Relaxed structures from a DFT study of interstitial In near the interface of amorphous HfO2 on amorphous InGaZn4O7

They can include metastable forms and reference structures, such as a clean host or a free molecule. Learned potentials proposed many of the starting structures, and made any amorphous part.

A periodic cell (Ga11Hf40In12O157Zn44, charge +3), relaxed in r2SCAN:
264
Lattice="11 0 0 0 11 0 0 0 26.5684" pbc="T T T"
O 4.375 8.597 0.136
O 2.94 6.452 0.647
O 10.944 7.104 0.55
In 1.531 2.483 0.83
O 6.761 8.943 0.936
O 9.715 9.483 0.878
Zn 0.167 10.765 1.044
Zn 7.326 7.085 1.111
O 6.179 5.518 1.328
Zn 5.921 1.763 1.408
Zn 2.841 8.342 1.44
O 1.299 4.438 1.451
O 1.847 9.936 1.548
O 5.183 10.951 1.541
In 7.98 10.488 1.58
Zn 4.425 6.002 1.944
O 10.894 1.551 2.009
Zn 3.34 0.023 2.143
Zn 10.148 7.909 2.156
O 7.816 1.409 2.307
O 2.659 1.825 2.462
Zn 5.527 9.123 2.53
O 5.452 3.175 2.613
O 8.933 4.088 2.649
Ga 9.325 2.321 2.735
Zn 6.958 4.317 2.672
O 8.425 7.207 2.793
O 4.223 7.774 2.868
Zn 1.489 5.122 3.193
O 3.468 5.367 3.578
O 0.129 6.457 3.643
O 7.053 9.927 3.613
Zn 1.004 1.783 3.691
In 3.765 3.171 3.72
O 10.224 9.136 3.918
O 4.024 10.568 4.02
In 9.097 5.644 4.093
Zn 5.815 0.224 4.404
O 1.744 3.465 4.425
Zn 8.188 8.587 4.396
O 9.943 1.822 4.492
O 7.148 4.812 4.614
Ga 3.604 6.992 4.571
O 2.187 8.318 4.58
Ga 0.398 7.929 4.722
Zn 10.082 10.898 4.714
O 1.276 0.248 5.073
O 5.062 2.053 5.076
Ga 2.744 10.001 5.126
Zn 6.407 3.335 5.511
O 8.28 7.135 5.684
O 5.032 7.372 5.678
Zn 1.113 4.632 5.882
O 10.1 4.906 5.869
Zn 6.519 6.159 5.926
Zn 9.557 3.002 6.054
O 2.451 6.039 6.207
O 8.944 10.359 6.203
O 0.124 7.882 6.549
O 6.005 10.804 6.454
Ga 1.216 1.284 6.615
Zn 5.331 8.942 6.747
Zn 4.689 1.299 6.79
O 7.8 2.344 6.808
O 0.444 2.908 6.86
O 5.507 4.601 6.941
O 3.256 9.455 6.872
Ga 7.699 0.434 6.981
In 9.551 6.492 7.279
O 2.875 1.111 7.427
Zn 2.058 7.726 7.367
Zn 10.285 9.498 7.377
Zn 3.797 5.311 7.471
O 0.172 0.238 7.732
O 7.953 5.384 8.189
O 6.301 8.226 8.335
O 5.267 2.026 8.537
In 6.682 3.637 8.458
Ga 2.658 10.431 8.464
Zn 0.513 3.73 8.609
O 7.648 0.107 8.836
O 2.496 4.119 8.774
O 10.986 5.609 8.791
O 3.397 6.89 8.768
O 9.505 8.278 8.793
O 1.462 9.049 8.851
Zn 3.354 2.422 9.182
Ga 0.267 0.912 9.442
Zn 5.722 0.366 9.459
In 6.779 6.453 9.536
Zn 4.585 8.224 9.61
O 4.18 10.161 9.601
In 7.789 9.178 9.709
O 2.05 0.761 9.846
O 10.575 2.546 9.805
O 5.521 4.888 10.017
In 2.129 5.812 10.023
Zn 8.414 1.287 10.375
O 7.562 3.083 10.397
Ga 10.171 5.962 10.39
In 0.013 8.992 10.361
O 10.083 10.923 10.408
O 8.431 6.204 10.936
O 6.218 8.103 10.876
O 3.981 2.092 11.039
O 0.613 7.045 11.017
O 6.615 0.564 11.216
In 3.311 0.003 11.509
O 8.96 8.932 11.502
Zn 8.413 4.338 11.645
O 10.445 4.582 11.646
Zn 4.457 5.237 11.556
In 5.924 2.552 11.676
O 3.819 7.15 11.733
Zn 10.666 2.624 11.777
O 2.516 4.712 11.849
O 1.549 9.787 11.915
Zn 2.654 2.721 12.343
Zn 2.151 8.017 12.278
Zn 9.435 10.658 12.317
O 9.03 1.588 12.404
Zn 8.251 7.489 12.584
Ga 5.217 8.061 12.601
O 4.728 9.832 12.594
O 0.964 1.855 12.939
O 5.15 4.053 13
Zn 6.416 10.809 12.993
Zn 0.122 5.627 13.136
O 6.526 7.023 13.417
O 3.667 0.998 13.452
O 8.13 4.138 13.536
O 1.49 6.971 13.74
Zn 1.047 10.88 13.703
O 6.468 1.792 13.773
Zn 2.756 5.199 13.774
O 9.571 6.703 13.867
O 10.233 9.959 13.913
Ga 8.299 2.337 14.015
Zn 6.402 5.083 14.02
O 7.237 9.608 14.213
O 2.8 3.282 14.303
Zn 10.773 8.144 14.439
O 10.828 4.286 14.615
Zn 4.037 10.305 14.584
Hf 4.658 2.299 14.749
O 4.529 8.223 14.661
O 2.17 9.653 14.807
Hf 0.98 2.661 14.994
O 9.455 1.6 15.248
Hf 9.191 5.259 15.397
Hf 8.782 10.294 15.426
Hf 2.624 7.756 15.517
O 1.058 0.804 15.56
O 3.028 5.783 15.556
O 7.211 5.897 15.614
Hf 6.492 7.863 15.562
O 4.708 0.737 16.013
O 5 3.828 16.022
O 8.474 8.34 16.093
O 8.126 3.708 16.177
O 0.669 7.861 16.157
O 7.51 0.522 16.428
O 10.297 9.948 16.66
O 1.766 3.302 16.755
Hf 1.339 10.306 16.934
O 5.366 6.667 17.005
O 5.877 9.178 16.984
O 9.755 6.015 17.116
Hf 3.29 4.664 17.229
O 2.94 8.867 17.191
Hf 8.696 2.058 17.309
Hf 6.564 4.74 17.41
Hf 10.168 7.985 17.559
Hf 5.845 0.138 17.659
O 1.953 0.748 18.095
O 10.19 3.51 18.069
Hf 4.492 7.974 18.237
O 10.19 1.008 18.274
O 7.226 2.965 18.357
O 2.964 6.325 18.358
Hf 0.87 2.338 18.526
O 4.857 4.326 18.5
O 7.649 5.842 18.721
O 0.445 9.328 18.677
O 7.557 0.441 18.891
O 8.762 8.702 18.905
O 4.769 9.939 18.976
O 2.288 3.88 19.146
O 5.101 1.54 19.196
Hf 9.532 5.133 19.206
O 0.167 6.742 19.203
Hf 9.349 10.633 19.601
O 5.619 7.452 19.853
Hf 4.172 3.284 20.112
Hf 1.768 5.708 20.129
Hf 7.652 7.741 20.317
Hf 7.193 2.055 20.352
O 8.626 3.678 20.419
O 0.609 2.049 20.511
Hf 1.121 8.897 20.489
Hf 4.37 0.036 20.57
O 2.405 10.416 20.602
O 2.7 7.584 20.691
O 8.968 1.168 20.838
O 10.916 4.691 20.756
O 8.937 6.426 20.943
O 5.875 3.475 21.111
O 10.852 10.411 21.061
O 3.342 1.744 21.175
O 3.487 4.957 21.223
O 8.329 9.558 21.26
O 6.18 0.548 21.414
Hf 9.996 2.78 21.596
Hf 4.679 7.415 21.714
Hf 1.581 0.831 21.881
O 4.703 9.487 21.887
O 10.941 7.976 22.04
O 6.701 8.019 22.176
O 1.367 5.906 22.335
Hf 10.154 5.928 22.511
O 5.725 5.914 22.643
O 7.807 2.554 22.667
Hf 6.579 10.066 22.732
O 1.636 3.126 22.892
Hf 9.903 9.889 22.881
O 10.813 1.153 22.98
Hf 6.503 4.096 23.001
O 1.549 9.705 22.97
O 10.254 3.965 23.233
Hf 2.845 4.576 23.156
O 3.563 7.348 23.386
O 8.238 5.5 23.457
Hf 1.526 7.684 23.464
O 4.577 3.482 23.625
O 8.278 10.902 23.559
O 2.46 0.925 23.754
O 8.841 8.27 23.774
Hf 7.092 7.102 24.116
O 5.706 0.6 24.223
Hf 0.451 2.475 24.536
O 10.932 6.726 24.473
O 6.053 8.91 24.512
Hf 7.722 1.508 24.664
O 2.416 5.685 24.824
O 10.759 9.705 24.767
Hf 4.066 1.866 24.858
Zn 9.085 4.17 24.934
O 7.147 3.576 24.983
Hf 1.838 10.423 24.98
O 9.499 2.097 25.151
O 5.589 6.113 25.262
O 2.118 8.415 25.284
O 2.357 2.938 25.511
Hf 3.891 7.145 25.471
O 10.929 4.125 25.744
Hf 9.843 8.106 25.65
O 3.644 0.029 25.813
O 8.179 7.014 25.916
O 0.826 0.881 26.038
Hf 5.534 10.167 26.088
O 7.254 0.385 26.322
Zn 5.88 4.394 26.281
O 5.071 2.604 26.401
Hf 1.076 5.63 26.406

A periodic cell (Ga11Hf40In12O157Zn44, charge +3), relaxed in r2SCAN:
264
Lattice="11 0 0 0 11 0 0 0 26.5684" pbc="T T T"
O 4.363 8.618 0.145
O 10.919 7.126 0.541
O 2.928 6.482 0.65
In 1.453 2.491 0.836
O 6.737 8.974 0.931
O 9.703 9.5 0.858
Zn 0.186 10.748 1.044
Zn 7.298 7.116 1.079
O 6.149 5.535 1.29
O 5.183 0.001 1.525
Zn 5.902 1.825 1.458
O 1.335 4.452 1.47
Zn 2.847 8.345 1.487
O 1.824 9.916 1.647
In 7.975 10.517 1.557
O 10.861 1.535 2.027
Zn 4.407 6.012 1.952
Zn 3.339 0.024 2.109
Zn 10.178 7.94 2.16
O 7.782 1.434 2.308
O 2.609 1.802 2.443
Zn 5.513 9.153 2.539
O 8.953 4.094 2.614
Zn 7.002 4.396 2.608
O 8.44 7.191 2.721
Ga 9.301 2.32 2.768
O 5.494 3.213 2.76
O 4.253 7.761 2.887
Zn 1.466 5.162 3.213
O 3.454 5.369 3.586
O 0.132 6.514 3.612
O 7.091 9.946 3.588
Zn 0.958 1.768 3.731
In 3.662 3.167 3.655
O 10.253 9.167 3.917
O 4.078 10.502 3.961
In 9.136 5.643 4.069
Zn 8.192 8.545 4.269
Zn 5.842 0.259 4.361
O 1.686 3.476 4.397
O 9.918 1.82 4.523
O 7.171 4.85 4.588
Ga 3.656 6.969 4.616
O 2.214 8.288 4.567
Ga 0.413 7.952 4.741
Zn 10.13 10.893 4.77
O 4.944 1.985 5.045
Ga 2.777 9.98 5.069
O 1.346 0.285 5.169
Zn 6.038 3.512 5.159
O 8.397 7.169 5.58
O 5.136 7.34 5.665
O 10.147 4.881 5.806
Zn 1.14 4.623 5.911
Zn 6.639 6.134 6.028
Zn 9.641 3.006 6.134
O 2.505 5.989 6.257
O 9.247 10.48 6.427
O 6.154 10.857 6.376
O 0.188 7.873 6.566
Zn 5.452 8.979 6.613
Ga 1.348 1.31 6.737
Zn 4.739 1.288 6.806
O 5.359 4.421 6.801
O 3.367 9.453 6.783
O 0.545 2.908 6.931
Ga 7.81 0.382 7.043
In 9.587 6.513 7.231
O 8.186 2.261 7.287
Zn 2.044 7.54 7.469
O 2.979 1.109 7.593
Zn 3.804 5.227 7.617
Zn 10.495 9.489 7.585
O 7.739 5.489 7.755
O 0.65 0.156 8.035
In 6.654 3.61 8.32
O 6.386 8.398 8.255
Ga 2.627 10.303 8.287
O 5.344 1.949 8.53
Zn 0.67 3.725 8.719
O 10.707 5.402 8.661
O 3.465 6.866 8.838
O 9.516 8.258 8.823
O 7.696 0.136 8.904
O 1.513 8.91 8.856
O 2.598 4.137 8.983
In 6.864 6.481 9.335
Zn 4.657 8.315 9.347
Zn 8.822 1.732 9.363
Zn 3.579 2.453 9.37
Zn 5.735 0.329 9.491
O 4.071 10.201 9.538
O 5.596 4.888 9.682
Ga 0.56 0.842 9.798
O 10.6 2.418 9.78
In 7.841 9.244 9.813
O 7.611 2.98 10.317
O 2.227 1.276 10.439
In 2.477 5.804 10.409
Ga 10.218 5.806 10.36
In 0.084 8.833 10.474
O 10.232 10.806 10.452
O 6.178 7.936 10.687
O 8.42 6.134 10.794
O 0.642 6.855 10.925
O 4.489 2.364 11.222
O 6.386 10.861 11.303
Zn 4.953 4.317 11.365
O 8.959 8.862 11.544
In 3.388 10.798 11.538
Zn 8.336 4.313 11.608
O 10.328 4.449 11.634
In 6.581 1.866 11.843
O 1.514 9.787 11.833
Zn 10.435 2.525 11.883
O 4.029 6.148 11.858
O 2.056 4.44 12.011
Zn 2.469 2.534 12.165
Ga 5.234 7.476 12.198
Zn 9.299 10.684 12.247
O 4.228 8.979 12.356
O 8.788 1.556 12.529
Zn 8.308 7.357 12.551
Zn 2.413 8.349 12.822
O 0.775 1.676 12.985
Zn 0.458 5.376 13.034
Zn 5.8 10.27 13.156
O 5.053 4.021 13.295
O 4.202 0.441 13.419
O 6.517 6.982 13.399
O 8.156 4.152 13.503
Zn 3.26 4.996 13.499
O 1.473 6.953 13.7
Zn 0.935 10.758 13.741
O 9.587 6.632 13.816
O 6.565 1.846 13.945
O 10.124 9.898 13.881
Zn 6.441 5.027 14.018
O 2.812 2.808 14.19
Ga 8.343 2.42 14.306
Zn 10.845 8.055 14.301
O 7.098 9.528 14.286
O 2.104 9.352 14.543
O 10.88 4.229 14.605
Hf 4.698 2.282 14.709
Hf 0.909 2.497 14.986
O 4.43 8.221 15.196
Zn 3.772 10.208 15.166
O 9.764 1.675 15.327
Hf 9.252 5.249 15.297
O 3.054 5.582 15.277
Hf 8.754 10.172 15.405
Hf 6.478 7.822 15.517
O 1.283 0.63 15.604
O 7.229 5.832 15.581
Hf 2.468 7.521 15.66
O 8.177 3.567 16.014
O 4.673 0.761 16.092
O 4.976 3.745 16.098
O 0.506 7.616 16.144
O 8.464 8.267 16.088
O 7.605 0.6 16.315
O 1.724 3.3 16.722
O 10.264 9.873 16.68
Hf 3.271 4.665 17.045
O 6.015 9.278 16.995
O 5.623 6.725 17.111
O 2.79 9.204 17.136
O 9.555 5.927 17.151
Hf 8.788 2.049 17.336
Hf 1.207 10.5 17.262
Hf 6.551 4.839 17.397
Hf 10.089 7.917 17.535
Hf 5.921 0.221 17.601
O 3.001 6.644 17.583
Hf 4.516 8.171 17.996
O 10.379 0.949 18.221
O 10.133 3.499 18.189
O 2.039 0.93 18.298
O 7.325 3.11 18.341
O 4.794 4.517 18.472
Hf 0.895 2.497 18.579
O 7.674 0.576 18.777
O 0.288 9.307 18.845
O 7.561 5.936 18.865
O 8.662 8.728 18.87
O 4.741 10.091 18.884
O 2.235 4.107 19.114
O 0.098 6.613 19.146
O 5.189 1.67 19.184
Hf 9.427 5.158 19.248
Hf 9.374 10.607 19.598
O 5.455 7.589 19.755
Hf 4.178 3.422 20.062
Hf 7.55 7.717 20.213
Hf 7.177 2.123 20.294
Hf 1.556 5.69 20.302
Hf 4.352 0.149 20.496
O 8.528 3.759 20.527
O 0.563 2.191 20.56
O 2.597 7.529 20.61
Hf 1.151 8.986 20.617
O 2.395 10.516 20.62
O 8.963 1.229 20.767
O 10.792 4.736 20.867
O 8.894 6.514 20.975
O 3.31 1.868 21.077
O 5.847 3.528 21.109
O 10.831 10.499 21.116
O 8.312 9.598 21.233
O 3.425 4.993 21.253
O 6.171 0.591 21.359
Hf 4.61 7.455 21.639
Hf 9.905 2.817 21.659
O 4.651 9.546 21.808
Hf 1.567 0.969 21.865
O 10.931 7.982 22.051
O 6.632 8.06 22.107
O 1.301 5.893 22.405
O 5.689 5.946 22.581
Hf 10.031 5.993 22.585
O 7.782 2.555 22.692
Hf 6.519 10.094 22.664
O 1.631 3.146 22.922
O 1.586 9.66 22.926
Hf 9.831 9.881 22.853
O 10.805 1.209 23.011
Hf 6.482 4.125 22.992
Hf 2.846 4.6 23.188
O 10.208 3.998 23.313
O 3.517 7.352 23.351
O 8.157 5.496 23.466
Hf 1.48 7.678 23.511
O 8.227 10.882 23.558
O 2.514 0.927 23.702
O 4.566 3.512 23.661
O 8.832 8.201 23.705
Hf 7.018 7.137 24.054
O 5.669 0.644 24.227
O 10.887 6.72 24.518
O 6.006 8.94 24.476
Hf 0.402 2.521 24.558
Hf 7.694 1.511 24.654
O 10.746 9.669 24.71
O 2.384 5.719 24.846
Hf 4.043 1.888 24.889
Hf 1.826 10.448 24.911
O 7.114 3.578 24.995
Zn 9.039 4.161 25.003
O 9.465 2.097 25.185
O 5.544 6.127 25.213
O 2.114 8.457 25.292
O 2.314 2.944 25.523
Hf 3.864 7.185 25.466
Hf 9.798 8.113 25.651
O 3.606 0.044 25.82
O 10.886 4.129 25.827
O 8.115 7.054 25.872
O 0.806 0.866 26.018
Hf 5.514 10.19 26.082
Zn 5.837 4.419 26.245
O 7.241 0.383 26.303
Hf 1.058 5.644 26.434
O 5.021 2.64 26.463

A periodic cell (Ga11Hf40In12O157Zn44, charge +3), relaxed in r2SCAN:
264
Lattice="11 0 0 0 11 0 0 0 26.5684" pbc="T T T"
O 4.37 8.61 0.153
O 10.916 7.131 0.552
O 2.93 6.48 0.653
In 1.452 2.495 0.832
O 6.739 8.977 0.937
O 9.694 9.51 0.853
Zn 0.176 10.755 1.046
Zn 7.309 7.121 1.097
O 6.148 5.546 1.29
Zn 5.891 1.818 1.472
O 1.338 4.455 1.466
Zn 2.846 8.345 1.49
O 5.174 10.993 1.548
O 1.824 9.919 1.61
In 7.969 10.519 1.578
O 10.849 1.542 2.028
Zn 4.407 6.015 1.964
Zn 3.329 0.01 2.144
Zn 10.16 7.951 2.167
O 7.776 1.439 2.319
O 2.607 1.801 2.433
O 8.943 4.101 2.625
Zn 6.996 4.4 2.607
Zn 5.524 9.131 2.551
O 5.477 3.231 2.741
O 8.425 7.222 2.745
Ga 9.293 2.328 2.782
O 4.24 7.767 2.896
Zn 1.455 5.163 3.208
In 3.649 3.172 3.648
O 3.445 5.372 3.588
O 0.129 6.512 3.612
O 7.067 9.948 3.599
Zn 0.959 1.763 3.712
O 10.26 9.16 3.895
O 4.035 10.527 4.006
In 9.115 5.671 4.067
Zn 5.814 0.251 4.366
O 1.671 3.478 4.382
Zn 8.217 8.62 4.371
O 9.901 1.821 4.541
O 7.15 4.87 4.587
Ga 3.632 6.968 4.63
O 2.213 8.305 4.588
Ga 0.416 7.952 4.732
Zn 10.109 10.89 4.76
O 4.944 2.001 5.028
O 1.274 0.248 5.109
Zn 6.015 3.536 5.141
Ga 2.758 9.992 5.135
O 8.379 7.165 5.603
O 5.113 7.338 5.677
O 10.124 4.895 5.796
Zn 1.13 4.646 5.894
Zn 6.624 6.152 6.031
Zn 9.624 3.026 6.134
O 2.48 6.033 6.241
O 9.005 10.276 6.231
O 6.068 10.861 6.401
O 0.176 7.88 6.558
Zn 5.423 8.973 6.63
Ga 1.199 1.286 6.666
Zn 4.678 1.306 6.779
O 5.291 4.422 6.787
O 0.546 2.96 6.904
O 3.342 9.426 6.854
Ga 7.765 0.34 7.002
In 9.573 6.505 7.232
O 8.149 2.233 7.274
O 2.867 1.057 7.418
Zn 2.065 7.693 7.432
Zn 10.394 9.491 7.49
Zn 3.742 5.262 7.592
O 0.097 0.333 7.798
O 7.708 5.439 7.756
O 6.415 8.336 8.233
In 6.57 3.594 8.283
Ga 2.739 10.422 8.421
O 5.241 1.944 8.54
Zn 0.631 3.729 8.701
O 10.661 5.392 8.667
O 3.393 6.915 8.838
O 9.525 8.243 8.804
O 1.424 9.159 8.781
O 7.7 0.121 8.877
O 2.555 4.148 8.986
Zn 8.792 1.784 9.275
Zn 3.433 2.418 9.332
Zn 4.693 8.276 9.322
In 6.868 6.433 9.35
Zn 5.785 0.362 9.505
Ga 0.408 0.774 9.576
O 4.213 10.159 9.563
O 5.546 4.857 9.678
O 10.58 2.418 9.79
In 7.87 9.215 9.779
O 2.199 0.847 9.926
O 7.573 2.971 10.334
In 2.482 5.803 10.419
Ga 10.227 5.831 10.366
In 0.123 8.869 10.464
O 10.194 10.779 10.459
O 6.198 7.918 10.68
O 8.423 6.121 10.806
O 0.66 6.89 10.884
O 4.177 2.257 11.211
Zn 4.921 4.206 11.322
O 6.401 10.909 11.339
O 8.944 8.848 11.544
In 3.4 10.876 11.517
Zn 8.377 4.305 11.612
O 10.359 4.456 11.629
Zn 10.513 2.513 11.847
In 6.741 1.844 11.923
O 4.054 6.138 11.852
O 1.547 9.813 11.869
O 2.062 4.474 12.051
Ga 5.242 7.484 12.187
Zn 2.551 2.596 12.314
Zn 9.31 10.659 12.25
O 4.258 9.006 12.359
O 8.869 1.56 12.57
Zn 8.304 7.353 12.558
Zn 2.451 8.38 12.841
O 0.881 1.702 12.955
Zn 0.467 5.382 13.053
O 5.087 3.948 13.225
Zn 5.786 10.248 13.166
O 6.507 6.97 13.405
O 4.21 0.452 13.453
O 8.17 4.147 13.504
Zn 3.315 5.063 13.488
O 1.502 6.966 13.693
Zn 0.965 10.765 13.741
O 9.606 6.636 13.809
O 10.146 9.904 13.886
O 6.625 1.841 13.996
Zn 6.441 5.005 13.998
Ga 8.408 2.441 14.348
O 2.856 2.845 14.292
Zn 10.87 8.059 14.294
O 7.107 9.521 14.29
O 10.885 4.233 14.615
O 2.111 9.35 14.576
Hf 4.739 2.264 14.743
Hf 0.933 2.514 15.021
O 4.442 8.237 15.231
Zn 3.778 10.217 15.187
Hf 9.266 5.272 15.309
O 3.107 5.601 15.274
O 9.825 1.694 15.357
Hf 8.769 10.149 15.411
Hf 6.489 7.812 15.52
O 1.315 0.637 15.602
O 7.234 5.817 15.569
Hf 2.472 7.525 15.674
O 8.218 3.57 16.028
O 4.702 0.758 16.121
O 5.026 3.763 16.084
O 0.504 7.56 16.136
O 8.482 8.247 16.086
O 7.649 0.591 16.326
O 1.724 3.325 16.742
O 10.298 9.85 16.669
Hf 3.298 4.672 17.042
O 6.05 9.271 17.011
O 5.64 6.718 17.116
O 9.549 5.92 17.174
O 2.785 9.198 17.162
Hf 1.217 10.517 17.274
Hf 8.819 2.047 17.357
Hf 6.574 4.837 17.404
Hf 10.113 7.909 17.549
Hf 5.957 0.211 17.621
O 3.015 6.637 17.589
Hf 4.533 8.173 17.997
O 10.409 0.936 18.224
O 10.149 3.493 18.217
O 2.065 0.947 18.299
O 7.347 3.108 18.349
O 4.809 4.501 18.466
Hf 0.914 2.504 18.603
O 7.698 0.575 18.789
O 7.565 5.934 18.886
O 8.674 8.723 18.87
O 0.297 9.308 18.855
O 4.756 10.09 18.886
O 2.253 4.109 19.127
O 5.211 1.667 19.193
O 0.111 6.614 19.153
Hf 9.432 5.159 19.268
Hf 9.39 10.598 19.615
O 5.465 7.594 19.759
Hf 4.19 3.419 20.071
Hf 7.561 7.721 20.223
Hf 7.19 2.123 20.31
Hf 1.569 5.688 20.315
Hf 4.364 0.148 20.5
O 8.538 3.761 20.544
O 0.577 2.188 20.573
O 2.609 7.527 20.617
Hf 1.165 8.984 20.626
O 2.406 10.516 20.62
O 8.981 1.231 20.772
O 10.805 4.735 20.876
O 8.908 6.518 20.985
O 3.323 1.864 21.084
O 5.858 3.529 21.116
O 10.848 10.499 21.128
O 8.335 9.594 21.234
O 3.436 4.989 21.263
O 6.184 0.587 21.365
Hf 4.622 7.456 21.646
Hf 9.919 2.817 21.671
O 4.656 9.549 21.816
Hf 1.579 0.961 21.877
O 10.945 7.981 22.059
O 6.641 8.071 22.115
O 1.312 5.891 22.415
O 5.707 5.949 22.576
Hf 10.04 5.996 22.601
O 7.787 2.551 22.698
Hf 6.515 10.102 22.686
O 1.637 3.142 22.923
O 1.603 9.659 22.933
Hf 9.84 9.879 22.863
O 10.812 1.208 23.017
Hf 6.493 4.127 23.001
Hf 2.853 4.593 23.198
O 10.216 4 23.322
O 3.53 7.35 23.357
O 8.167 5.497 23.477
Hf 1.492 7.676 23.52
O 8.234 10.879 23.567
O 2.519 0.925 23.712
O 4.576 3.511 23.664
O 8.845 8.197 23.709
Hf 7.027 7.139 24.061
O 5.679 0.637 24.223
O 10.896 6.721 24.528
O 6.01 8.938 24.488
Hf 0.412 2.518 24.563
Hf 7.7 1.509 24.668
O 10.758 9.667 24.716
O 2.389 5.72 24.85
Hf 4.053 1.885 24.893
Hf 1.836 10.445 24.927
O 7.125 3.577 25.003
Zn 9.049 4.157 25.015
O 9.473 2.095 25.189
O 5.552 6.117 25.207
O 2.125 8.453 25.299
O 2.326 2.945 25.519
Hf 3.874 7.179 25.474
Hf 9.801 8.117 25.662
O 3.618 0.042 25.823
O 10.898 4.127 25.832
O 8.117 7.061 25.881
O 0.812 0.871 26.02
Hf 5.517 10.184 26.101
O 7.238 0.387 26.316
Zn 5.845 4.417 26.255
Hf 1.06 5.653 26.438
O 5.035 2.633 26.461
